Simulation summary

We ran SevenNet-l3i5 (machine-learned potential) on Al2NP [R3m] (at 10 GPa) and found that its cell volume per atom is 14 Å^3/atom.
When AlGa3N3As [Cm] is calculated with HSE06 hybrid DFT, the cell volume per atom is 14 Å^3/atom.
We ran mBEEF on ScRhNiCu [F4̄3m] and found that its cell volume per atom is 14 Å^3/atom.
We ran PET-OMAD-S+D3(BJ) (machine-learned potential) on Cs₂TiBr₄Cl₂ [I4/mmm] and found that its cell volume per atom is 29 Å^3/atom.
When Al2In2BiAsSb2 [Fmm2] is calculated with DFT-LDA, the cell volume per atom is 30 Å^3/atom.
We ran DFT (PBEsol) on Cu₂TiAs₂ [P3̄m1] and found that its cell volume per atom is 16 Å^3/atom.
When SrZn₂TeO₆ [R3̄] is calculated with r2SCAN meta-GGA, the cell volume per atom is 14 Å^3/atom.
When In2Ga2S5Se [C2] (-4.5% uniaxial strain along [100]) is calculated with MACE-MPA-0 (machine-learned potential), the cell volume per atom is 21 Å^3/atom.
We ran HSE06 hybrid DFT on BaFe₂C₂ [I4/mmm] and found that its cell volume per atom is 14 Å^3/atom.
When Cs₂NaTaSe₄ [I4̄2m] is calculated with DFT (PBEsol), the cell volume per atom is 34 Å^3/atom.
We ran DFT (PBEsol) on LaInO [P4/nmm] and found that its cell volume per atom is 23 Å^3/atom.
We ran SOGGA on Ta₃Ru₄Al [Cmmm] and found that its cell volume per atom is 15 Å^3/atom.
We ran HSE06 hybrid DFT on Y₆InBiO₂ [Fm3̄m] (+1% strain applied along the [110] axis) and found that its cell volume per atom is 22 Å^3/atom.
We ran HSEsol on TiFeCoGa [F4̄3m] and found that its cell volume per atom is 12 Å^3/atom.
When ε-FeSi (biaxial ε_∥ = +2%, (001) plane) is calculated with HSE06 hybrid DFT, the cell volume per atom is 11 Å^3/atom.
When Ga2AlB2Sb5 [Cm] is calculated with HSE06 hybrid DFT, the cell volume per atom is 24 Å^3/atom.
When MgRhN [P4/mmm] is calculated with SevenNet-l3i5 (machine-learned potential), the cell volume per atom is 13 Å^3/atom.
We ran DFT (PBEsol) on Ga2B2AsP3 [Pm] and found that its cell volume per atom is 16 Å^3/atom.
We ran DFT (PBEsol) on Cu₂HgSiSe₃S [Cm] and found that its cell volume per atom is 21 Å^3/atom.
When BaLaFeO₄ [I4mm] is calculated with MACE-MPA-0 (machine-learned potential), the cell volume per atom is 15 Å^3/atom.
We ran PET-OMAD-S (machine-learned potential) on K₂Na₂SeTe [P4mm] and found that its cell volume per atom is 31 Å^3/atom.
We ran DFT (PBEsol) on MgHgTe₂ [Pmn2₁] (under 1 GPa) and found that its cell volume per atom is 33 Å^3/atom.
When Nb₂PdSi₂ [Immm] is calculated with HSE12s, the cell volume per atom is 15 Å^3/atom.
When Ba₂Sr₂Mg₄Si₃Ge [I4mm] is calculated with PET-OMAD-S (machine-learned potential), the cell volume per atom is 26 Å^3/atom.